Within HSE06, an isolated sheet of CdI2-type hafnium(IV) selenide (2 layers) is found to have an electron affinity of 4.85 eV.

Within PBE+D3(BJ), an isolated sheet of ordered Sb₂S₁.₅Se₁.₅ (space group Pmn2₁) (1 layer) (remark: doubtful) is found to have an electron affinity of 4.40 eV.

Within HSE06@PBE, the (001) facet of sodium tetrathioarsenate (Na₃AsS₄) (space group P-42₁c) (7.2 Å film) is found to have an electron affinity of 3.68 eV.

The (100) surface of CsCNS (space group Pnma) (4.0 Å film) was studied in rev-vdW-DF2, where its electron affinity equals 1.76 eV.

Within rSCAN, an isolated sheet of Al₃BN₄ is found to have an electron affinity of 2.16 eV.

Within r²SCAN+rVV10, the (010) surface of MgCd2Te3 (space group Imm2) (20.6 Å film) is found to have an electron affinity of 3.83 eV.

Within optB88-vdW, the Ga₂AlNAs₂(010) surface (space group Imm2) (3.8 Å film) is found to have an electron affinity of 3.73 eV.

Within LDA, the In₂Ga₂P₃Bi(010) surface (space group Cm) (8.2 Å film) is found to have an electron affinity of 4.02 eV.

the InGaAl₂N₄(11-20) surface (space group P3m1) (4.8 Å film) was studied in HSE06@PBE, where its electron affinity equals 3.95 eV.

A neutral Al vacancy (VAl) in a sheet of magnesium tetrahydroaluminate (MgAl₂H₈) (44-atom cell) was studied in PBE (remark: doubtful), where its electron affinity equals 4.38 eV.

The (11-20) facet of aluminium oxide (Al₂O₃) (space group R-3) (7.2 Å film) was studied in PBE, where its electron affinity equals 3.59 eV. Experiment gives Al2O3 (phase not stated) an electron affinity of 1.92 eV.

the orthorhombic perovskite strontium tin oxide(001) surface (space group Pnma) (11.6 Å film) was studied in PBE, where its electron affinity equals 4.67 eV.

the AgCuI₂(11-20) surface (space group P3m1) (8.6 Å film) was studied in PBE, where its electron affinity equals 3.05 eV.

Within HSE06, the ZrSiC₂(11-20) surface (space group R3m) (6.6 Å film) is found to have an electron affinity of 2.52 eV.

Within r2SCAN, an isolated sheet of ordered Mo₀.₂₅W₀.₇₅S₂ (space group R3m) (2 layers) (remark: doubtful) is found to have an electron affinity of 4.11 eV.

Within PBE+rVV10L, a sheet of 1T-HfS2 (space group P-3m1) (3 layers) is found to have an electron affinity of 5.18 eV.

the ordered Ge₀.₇₅Sn₀.₂₅(110) surface (space group C2/m) (11.9 Å film, hydrogen-capped) was studied in PBEsol, where its electron affinity equals 3.96 eV.

Within HSE06@PBE, an isolated sheet of ordered Hf₀.₅Zr₀.₅S₂ (space group C2/m) (2 layers) is found to have an electron affinity of 4.85 eV.

An isolated sheet of Ge₄H (with F for the outermost H) was studied in PBEsol, where its electron affinity equals 6.94 eV.

the ordered Sc₀.₅Al₀.₅N(11-20) surface (space group P3m1) (6.7 Å film) was studied in LDA, where its electron affinity equals 2.39 eV.

The (101) facet of bismuth oxyselenide (Bi₂O₂Se) (space group I4/mmm) (11.1 Å film) was studied in LDA, where its electron affinity equals 3.57 eV.

Within HSE06@PBE, the α-gallia(0001) surface (space group R-3c) (4.5 Å film) is found to have an electron affinity of 3.36 eV. In the lab, Ga2O3 (C2/m) shows an electron affinity of 4 eV.

Within LDA, an isolated sheet of PbSnO₂ (space group P4mm) (3 layers) (remark: doubtful) is found to have an electron affinity of 5.45 eV.

Within rVV10, an isolated sheet of GeSb₂S₂Te₂ (space group R3m) (2 layers) (remark: doubtful) is found to have an electron affinity of 6.13 eV.

Within r2SCAN, the (11-20) surface of Mg2Sn2As3 (space group R3m) (8.1 Å film) is found to have an electron affinity of 4.08 eV.

the ordered In₀.₂Ga₀.₈As(100) surface (space group Imm2) (4.1 Å film) was studied in PBE, where its electron affinity equals 3.70 eV.

Within r²SCAN+rVV10, the (001) facet of C2/c clinoferrosilite (iron(II) metasilicate) (5.0 Å film) is found to have an electron affinity of 4.63 eV.

the ordered Ge₀.₅Sn₀.₅O₂(010) surface (space group Cmmm) (10.0 Å film) was studied in PBE, where its electron affinity equals 6.33 eV.

Within HSE06, the (11-20) facet of boron monophosphide (BP) (space group R-3m) (6.4 Å film) is found to have an electron affinity of 4.57 eV.

the Rb₄PCl(100) surface (space group Pmn2₁) (10.7 Å film) was studied in PBE, where its electron affinity equals 0.84 eV.

Within PBE, the (001) surface of rock-salt PbSe (space group Fm-3m) (9.2 Å film) is found to have an electron affinity of 3.50 eV. Experimentally, PbSe (Fm-3m) has an electron affinity of 4.2 eV.

Within r2SCAN, the cinnabar-type mercuric telluride(10-10) surface (5.5 Å film) is found to have an electron affinity of 4.11 eV. When HgTe (F-43m) is measured, the electron affinity is 5.5 eV.